DFT results

* scandium aluminum oxide ScAlO<sub>3</sub> (space group R3c), point defect Zr<sub>Al</sub>, 12.5% Zr doping: DFT-PBE net spin moment of the cell 1 μB, largest spin moment on one atom 0.324 μB
* hafnium zirconium titanium oxide HfZrTi<sub>2</sub>O<sub>8</sub> (space group Cmm2), point defect P<sub>O</sub> (site 2 of 4), 12.5% P doping: DFT-r2SCAN net spin moment of the cell 1 μB, largest spin moment on one atom 0.351 μB
* rock-salt PbSe (space group Fm-3m), neutral Pb vacancy, 32-atom cell: DFT-PBE (remark: doubtful) net spin moment of the cell 0.321 μB, largest spin moment on one atom 0.015 μB
* sodium iodide NaI (space group Fm-3m), point defect Te<sub>I</sub>, 6.25% Te doping: DFT-PBEsol net spin moment of the cell 0.996 μB, largest spin moment on one atom 0.369 μB
* α-PbO2-type SnO<sub>2</sub>, point defect Ga<sub>Sn</sub>, 1 out of 8: DFT-r2SCAN net spin moment of the cell 1 μB, largest spin moment on one atom 0.428 μB
* HfZrSi<sub>2</sub>O<sub>8</sub> (space group Cm), point defect Nb<sub>Si</sub> (site 1 of 2), 1 out of 6: DFT-PBEsol net spin moment of the cell 1 μB
* MoVSTe3 (space group P3m1), neutral Te vacancy (site 2 of 3), 24-atom cell: PBE+D3(BJ) net spin moment of the cell 0.001 μB, largest spin moment on one atom 0.001 μB
* tungsten molybdenum oxide WMoO<sub>6</sub> (space group P4cc), point defect N<sub>O</sub> (next to 1 W), 1 out of 24: DFT-PBEsol net spin moment of the cell 1 μB, largest spin moment on one atom 0.424 μB
* orthorhombic Sb<sub>2</sub>Se<sub>3</sub> (space group Pnma), point defect Si<sub>Sb</sub> (5-fold site), 6.25% Si doping: DFT (LDA) net spin moment of the cell 1 μB, largest spin moment on one atom 0.390 μB
* Ge3SiO8 (space group C2), Al substituting for Ge (site 2 of 2), 1 in 6: DFT-r2SCAN net spin moment of the cell 1 μB, largest spin moment on one atom 0.208 μB
* ZrNCl, neutral point defect V<sub>N</sub> in a sheet, calculated in a cell of 24 atoms: DFT-PBEsol (remark: doubtful: the moment doesn't fit the electron count, so bands are partly filled on this k-mesh) net spin moment of the cell 0.556 μB, largest spin moment on one atom 0.061 μB
* Mg<sub>4</sub>S<sub>2</sub>SeTe (space group P3m1), neutral point defect V<sub>Mg</sub> (next to 3 S and 1 Te), calculated in a cell of 32 atoms: DFT-PBE (remark: doubtful) net spin moment of the cell 0.223 μB, largest spin moment on one atom 0.098 μB